First-principles data

When the gas-phase dissociation GeMeF → GeMe + F is calculated with B2GP-PLYP-D3(BJ)//ωB97X-D3(BJ) (remark: not checked against measurements), the BDE at 0 K is 5.43 eV.
We ran r2SCAN-D4//ωB97X-D3(BJ) on the gas-phase dissociation AlMe2(dmae) → AlMe2 + dmae (dmae: 2-dimethylaminoethoxo) (remark: not checked against measurements) and found that its BDE at 0 K is 5.41 eV.
When the gas-phase dissociation HfCp(OMe)2 → HfCp(OMe) + OCH3 is calculated with ωB97M-V//ωB97X-D3(BJ) (remark: not checked against measurements; spin-contaminated), the BDE at 0 K is 4.90 eV.
When the splitting of a free IrCl(CO)<sub>3</sub> molecule into neutral Ir(CO)<sub>3</sub> and Cl fragments is calculated with ωB97M-V//ωB97X-D3(BJ) (remark: not checked against measurements), the BDE at 0 K is 4.04 eV.
When the gas-phase dissociation AlCl(OSiMe3) → Al(OSiMe3) + Cl is calculated with r2SCAN-D4//ωB97X-D3(BJ) (remark: not checked against measurements), the BDE at 0 K is 3.30 eV.
We ran PBE0-D3(BJ)//ωB97X-D3(BJ) on the gas-phase dissociation W(tBu)F5 → W(tBu)F4 + F (remark: not checked against measurements) and found that its BDE at 0 K is 4.16 eV.
When the splitting of a free GeHBr<sub>2</sub> molecule into neutral GeBr<sub>2</sub> and H fragments is calculated with ωB97M-V//ωB97X-D3(BJ) (remark: not checked against measurements), the BDE at 0 K is 1.32 eV.
We ran CCSD(T)//ωB97X-D3(BJ) on the unimolecular gas-phase decomposition of Pt(OAc) to Pt + OAc (remark: not checked against measurements; a ground state's spin is unsure) and found that its BDE at 0 K is 3.06 eV.
When the splitting of a free GeCl<sub>4</sub> molecule into neutral GeCl<sub>3</sub> and Cl fragments is calculated with B2GP-PLYP-D3(BJ)//ωB97X-D3(BJ) (remark: not checked against measurements), the BDE at 0 K is 3.76 eV.
When the gas-phase dissociation Pd(allyl)F → Pd(allyl) + F is calculated with PBE0-D3(BJ)//ωB97X-D3(BJ) (remark: not checked against measurements), the BDE at 0 K is 4.33 eV.
We ran B2GP-PLYP-D3(BJ)//ωB97X-D3(BJ) on the gas-phase dissociation AlH(NHtBu) → AlH + NHtBu (remark: not checked against measurements) and found that its BDE at 0 K is 2.87 eV.
We ran r2SCAN-D4//ωB97X-D3(BJ) on the splitting of a free COF<sub>2</sub> molecule into neutral FCO and F fragments (remark: not checked against measurements) and found that its BDE at 0 K is 5.15 eV.
When the splitting of a free MoO<sub>2</sub>F<sub>2</sub> molecule into neutral MoOF<sub>2</sub> and O fragments is calculated with PBE0-D3(BJ)//ωB97X-D3(BJ) (remark: not checked against measurements), the BDE at 0 K is 6.14 eV.
When TiCl<sub>2</sub>(NH<sub>3</sub>) → TiCl<sub>2</sub> + NH<sub>3</sub> (gas phase) is calculated with ωB97M-V//ωB97X-D3(BJ) (remark: not checked against measurements), the BDE at 0 K is 1.26 eV.
When the splitting of a free YCl<sub>2</sub>Br molecule into neutral YCl<sub>2</sub> and Br fragments is calculated with ωB97M-V//ωB97X-D3(BJ) (remark: not checked against measurements), the BDE at 0 K is 4.61 eV.
When the gas-phase dissociation BH2(AsH3) → BH(AsH3) + H is calculated with r2SCAN-D4//ωB97X-D3(BJ) (remark: not checked against measurements; a ground state's spin is unsure; a species has a lower, rearranged form; the neutral has a lower form), the BDE at 0 K is 4.10 eV.
We ran B2GP-PLYP-D3(BJ)//ωB97X-D3(BJ) on the gas-phase dissociation CH2FCH=CH2 → allyl + F (parent molecule: 3-fluoropropene, allyl: allyl radical) (remark: not checked against measurements) and found that its BDE at 0 K is 4.09 eV.
When the gas-phase dissociation SnH2Et → SnH2 + C2H5 is calculated with CCSD(T)//ωB97X-D3(BJ) (remark: not checked against measurements), the BDE at 0 K is 1.55 eV.
When the gas-phase dissociation Ta(vinyl)Cl4 → TaCl4 + C2H3 is calculated with r2SCAN-D4//ωB97X-D3(BJ) (remark: not checked against measurements), the BDE at 0 K is 2.64 eV.
When the gas-phase dissociation SiH(SH) → SiH + SH is calculated with PBE0-D3(BJ)//ωB97X-D3(BJ) (remark: not checked against measurements), the BDE at 0 K is 3.81 eV.
When the splitting of a free CH<sub>2</sub>ClBr molecule into neutral CH<sub>2</sub>Br and Cl fragments is calculated with r2SCAN-D4//ωB97X-D3(BJ) (remark: not checked against measurements), the BDE at 0 K is 3.22 eV.
When GeH(NH<sub>2</sub>) → GeH + NH<sub>2</sub> (gas phase) is calculated with ωB97M-V//ωB97X-D3(BJ) (remark: not checked against measurements), the BDE at 0 K is 3.74 eV.
When the gas-phase dissociation InCl2(NHtBu) → InCl(NHtBu) + Cl is calculated with PBE0-D3(BJ)//ωB97X-D3(BJ) (remark: not checked against measurements), the BDE at 0 K is 3.78 eV.
We ran CCSD(T)//ωB97X-D3(BJ) on the gas-phase dissociation GeH2(NCMe) → GeH(NCMe) + H (NCMe: acetonitrile) (remark: not checked against measurements) and found that its BDE at 0 K is 2.95 eV.
When the gas-phase dissociation AlCl(NEt2) → AlCl + NEt2 is calculated with B2GP-PLYP-D3(BJ)//ωB97X-D3(BJ) (remark: not checked against measurements), the BDE at 0 K is 1.91 eV.
When the splitting of a free AlBr<sub>2</sub> molecule into neutral AlBr and Br fragments is calculated with B2GP-PLYP-D3(BJ)//ωB97X-D3(BJ) (remark: not checked against measurements), the BDE at 0 K is 2.36 eV.
When the gas-phase dissociation Rh(C5Me5)(CO) → Rh(CO) + C5Me5 is calculated with PBE0-D3(BJ)//ωB97X-D3(BJ) (remark: not checked against measurements; a ground state's spin is unsure), the BDE at 0 K is 2.83 eV.
When the splitting of a free AsFBr molecule into neutral AsBr and F fragments is calculated with PBE0-D3(BJ)//ωB97X-D3(BJ) (remark: not checked against measurements), the BDE at 0 K is 4.23 eV.
We ran ωB97M-V//ωB97X-D3(BJ) on the splitting of a free NHF molecule into neutral NF and H fragments (remark: not checked against measurements) and found that its BDE at 0 K is 3.18 eV.
We ran r2SCAN-D4//ωB97X-D3(BJ) on the gas-phase dissociation GeMe2Cl → GeMeCl + CH3 (remark: not checked against measurements) and found that its BDE at 0 K is 1.70 eV.
When the gas-phase dissociation InMe2(OtBu) → InMe2 + OtBu is calculated with ωB97M-V//ωB97X-D3(BJ) (remark: not checked against measurements), the BDE at 0 K is 3.48 eV.
When the splitting of a free SiCl<sub>3</sub>(O<sub>2</sub>CH) molecule into neutral SiCl<sub>2</sub>(O<sub>2</sub>CH) and Cl fragments is calculated with PBE0-D3(BJ)//ωB97X-D3(BJ) (remark: not checked against measurements), the BDE at 0 K is 4.64 eV.